First-principles data

compound; space group; case; theory; remark; result
cubic diamond (C); -; substitutional lithium (Li_C), M_tot = 2 μ_B at q = -1, M_tot = 1 μ_B at q = -2; DFT-HSE06; such values missed their lab check; "relaxation energy in charge state -1, from the equilibrium geometry of charge state -2 0.17 eV; Huang–Rhys S of the final charge state -1 after a vertical transition at the geometry of charge state -2 2.5; effective phonon energy ħΩ in charge state -1, along the -1/-2 configuration coordinate 68 meV; relaxation energy in charge state -2, from the equilibrium geometry of charge state -1 0.18 eV; Huang–Rhys S of the final charge state -2 after a vertical transition at the geometry of charge state -1 2.2; effective phonon energy ħΩ in charge state -2, along the -1/-2 configuration coordinate 83 meV"
β-Si3N4; -; carbon-for-silicon substitution (C_Si), M_tot = 0 μ_B at q = -2, M_tot = 1 μ_B at q = -3; DFT-HSE06; "one charge is never the lowest (negative U); such values missed their lab check"; relaxation energy in charge state -2, from the equilibrium geometry of charge state -3 1.72 eV
tetragonal SrTiO3; I4/mcm; Al on Ti's site, net spin 2 μB at charge +1 and 1 μB at charge 0; DFT-HSE06; "one charge is never the lowest (negative U); depends on the cell's size; may include a distortion of the host itself; from an extrapolated curve; such values missed their lab check"; "relaxation energy in charge state +1, from the equilibrium geometry of charge state 0 1.04 eV; Huang–Rhys S of the final charge state +1 after a vertical transition at the geometry of charge state 0 30"
monoclinic ZnGaInO4; #10; zinc-silicon pair (Zn_Ga–Si_Ga), ordered cations, spin moment of 1 μB in the +1 charge state and 0 μB in the 0 charge state; HISS; such values missed their lab check; "relaxation energy in charge state +1, from the equilibrium geometry of charge state 0 1.06 eV; Huang–Rhys S of the final charge state +1 after a vertical transition at the geometry of charge state 0 33; effective phonon energy ħΩ in charge state +1, along the +1/0 configuration coordinate 27 meV; relaxation energy in charge state 0, from the equilibrium geometry of charge state +1 1.39 eV; Huang–Rhys S of the final charge state 0 after a vertical transition at the geometry of charge state +1 40; effective phonon energy ħΩ in charge state 0, along the +1/0 configuration coordinate 31 meV"
alpha-Al2O3; -; interstitial nickel (Ni_i), M_tot = 1 μ_B at q = +1, M_tot = 0 μ_B at q = 0; DFT-HSE06; such values missed their lab check; "relaxation energy in charge state +1, from the equilibrium geometry of charge state 0 2.32 eV; relaxation energy in charge state 0, from the equilibrium geometry of charge state +1 2.04 eV"
Cu2O; Pn-3m; N on O's site, net spin 1 μB at charge 0 and 0 μB at charge -1; HISS; such values missed their lab check; "relaxation energy in charge state 0, from the equilibrium geometry of charge state -1 0.11 eV; Huang–Rhys S of the final charge state 0 after a vertical transition at the geometry of charge state -1 8.7; effective phonon energy ħΩ in charge state 0, along the 0/-1 configuration coordinate 9 meV; relaxation energy in charge state -1, from the equilibrium geometry of charge state 0 0.13 eV; Huang–Rhys S of the final charge state -1 after a vertical transition at the geometry of charge state 0 10; effective phonon energy ħΩ in charge state -1, along the 0/-1 configuration coordinate 10 meV"
ordered Hf0.5Zr0.5O2; #7; lanthanum-for-zirconium substitution (La_Zr), M_tot = 2 μ_B at q = +1, M_tot = 1 μ_B at q = 0; DFT-HSE06; "the same atoms are lower as another defect; from an extrapolated curve; such values missed their lab check"; "relaxation energy in charge state +1, from the equilibrium geometry of charge state 0 1.04 eV; Huang–Rhys S of the final charge state +1 after a vertical transition at the geometry of charge state 0 29"
bixbyite In2O3; -; carbon-for-oxygen substitution (C_O), total magnetization (μB): 1 for q = +5, 0 for q = +4, metastable minimum for q = +4; DFT-HSE06; "it has rearranged away from the named sites; one charge is never the lowest (negative U); the same atoms are lower as another defect; an unsure charge correction; from an extrapolated curve; such values missed their lab check"; "relaxation energy in charge state +4, from the equilibrium geometry of charge state +5 0.58 eV; Huang–Rhys S of the final charge state +4 after a vertical transition at the geometry of charge state +5 28"
alpha-quartz SiO2; #154; vacancy-carbon pair (V_O–C_Si), total magnetization (μB): 1 for q = +1, 0 for q = 0, metastable minimum for q = 0; HISS; "one charge is never the lowest (negative U); such values missed their lab check"; "relaxation energy in charge state +1, from the equilibrium geometry of charge state 0 3.75 eV; relaxation energy in charge state 0, from the equilibrium geometry of charge state +1 3.21 eV"
monoclinic HfO2; -; niobium-indium pair (Nb_Hf–In_Hf), total magnetization (μB): 1 for q = -1, 2 for q = -2, metastable minimum for q = -1; DD-r2SCAN; "the pair isn't bound at some charges; such values missed their lab check"; "relaxation energy in charge state -1, from the equilibrium geometry of charge state -2 0.96 eV; Huang–Rhys S of the final charge state -1 after a vertical transition at the geometry of charge state -2 16; effective phonon energy ħΩ in charge state -1, along the -1/-2 configuration coordinate 53 meV; relaxation energy in charge state -2, from the equilibrium geometry of charge state -1 0.94 eV; Huang–Rhys S of the final charge state -2 after a vertical transition at the geometry of charge state -1 16; effective phonon energy ħΩ in charge state -2, along the -1/-2 configuration coordinate 51 meV"
beta-Ga2O3; #12; vacancy-nitrogen pair (V_O–N_O), at O sites with 4 Ga neighbors (average 2.01 Å) and 3 Ga neighbors (average 1.87 Å), spin moment 0 μB in the +3 charge state and 1 μB in the +2 charge state; DD-r2SCAN; "a lower electronic state was found; the pair isn't bound at some charges; from an extrapolated curve; such values missed their lab check"; "relaxation energy in charge state +2, from the equilibrium geometry of charge state +3 4.22 eV; Huang–Rhys S of the final charge state +2 after a vertical transition at the geometry of charge state +3 120"
zinc-blende GaP; F-43m; vacancy of Ga, net spin 1 μB at charge -2 and 0 μB at charge -3; DFT-HSE06; such values missed their lab check; "relaxation energy in charge state -2, from the equilibrium geometry of charge state -3 0.22 eV; Huang–Rhys S of the final charge state -2 after a vertical transition at the geometry of charge state -3 13; effective phonon energy ħΩ in charge state -2, along the -2/-3 configuration coordinate 16 meV; relaxation energy in charge state -3, from the equilibrium geometry of charge state -2 0.29 eV; Huang–Rhys S of the final charge state -3 after a vertical transition at the geometry of charge state -2 16; effective phonon energy ħΩ in charge state -3, along the -2/-3 configuration coordinate 18 meV"